* LaY2Zn4Si4 (Immm, #71): r2SCAN meta-GGA unscreened plasma energy of free electrons 3.46 eV, least unscreened plasma energy over polarisations 3.16 eV, lowest plasmon 14.67 eV, sunlight absorbed by an opaque piece 47 %, daylight through a 10 nm film 25 %, width of hyperbolic range 0.00 eV
* TiV2Rh (F-43m, #216): r2SCAN meta-GGA unscreened plasma energy of free electrons 4.19 eV, lowest plasmon 10.00 eV, sunlight absorbed by an opaque piece 37 %, daylight through a 10 nm film 11 %, mean interband ε2 from 800 to 2500 nm 49
* Ni2AgZn3 (P4/mmm, #123): r2SCAN meta-GGA unscreened plasma energy of free electrons 6.56 eV, least unscreened plasma energy over polarisations 6.13 eV, lowest plasmon 12.38 eV, plasmonic quality −ε1/ε2 at 633 nm 0.85, sunlight absorbed by an opaque piece 33 %, daylight through a 10 nm film 41 %
* Sc7Al (Fm-3m, #225): r2SCAN meta-GGA unscreened plasma energy of free electrons 2.51 eV, lowest plasmon 13.19 eV, plasmonic quality −ε1/ε2 at 633 nm 0.65, sunlight absorbed by an opaque piece 39 %, daylight through a 10 nm film 37 %, mean interband ε2 from 800 to 2500 nm 47
* CaIrZnAl (C2/m, #12): r2SCAN meta-GGA unscreened plasma energy of free electrons 4.05 eV, least unscreened plasma energy over polarisations 2.11 eV, lowest plasmon 14.29 eV, plasmonic quality −ε1/ε2 at 633 nm 0.21, sunlight absorbed by an opaque piece 40 %, daylight through a 10 nm film 29 %
* La2Rh2Al3 (C2/m): r2SCAN meta-GGA unscreened plasma energy of free electrons 3.73 eV, least unscreened plasma energy over polarisations 2.95 eV, lowest plasmon 13.40 eV, plasmonic quality −ε1/ε2 at 633 nm 0.19, sunlight absorbed by an opaque piece 41 %, daylight through a 10 nm film 28 %
* SrLaI4 (C2/c, #15): r²SCAN+rVV10 unscreened plasma energy of free electrons 1.60 eV, least unscreened plasma energy over polarisations 0.07 eV, lowest plasmon 1.04 eV, interband onset 1.15 eV, width of clear window above plasmon 0.12 eV, sunlight absorbed by an opaque piece 81 %
* Y3Ru2Ge7 (Cmmm, #65): r2SCAN meta-GGA unscreened plasma energy of free electrons 3.52 eV, least unscreened plasma energy over polarisations 2.08 eV, lowest plasmon 16.80 eV, sunlight absorbed by an opaque piece 42 %, daylight through a 10 nm film 23 %, width of hyperbolic range 0.00 eV
* SrRhGa3 (I4mm, #107): r2SCAN meta-GGA unscreened plasma energy of free electrons 5.38 eV, least unscreened plasma energy over polarisations 4.53 eV, lowest plasmon 12.92 eV, plasmonic quality −ε1/ε2 at 633 nm 1.2, sunlight absorbed by an opaque piece 30 %, daylight through a 10 nm film 35 %
* Y2HfPt2 (P4/mbm, #127): r2SCAN meta-GGA unscreened plasma energy of free electrons 3.23 eV, least unscreened plasma energy over polarisations 3.03 eV, lowest plasmon 12.22 eV, sunlight absorbed by an opaque piece 44 %, daylight through a 10 nm film 24 %, width of hyperbolic range 0.00 eV
* La4BiTe3 (I4/mmm, #139): r²SCAN+rVV10 unscreened plasma energy of free electrons 4.21 eV, least unscreened plasma energy over polarisations 3.87 eV, lowest plasmon 10.53 eV, sunlight absorbed by an opaque piece 59 %, daylight through a 10 nm film 61 %, width of hyperbolic range 0.00 eV
* CrNi5Pd2 (I4/mmm, #139): r2SCAN meta-GGA unscreened plasma energy of free electrons 4.52 eV, least unscreened plasma energy over polarisations 3.45 eV, plasmonic quality −ε1/ε2 at 633 nm 0.63, sunlight absorbed by an opaque piece 28 %, daylight through a 10 nm film 18 %, width of hyperbolic range 0.00 eV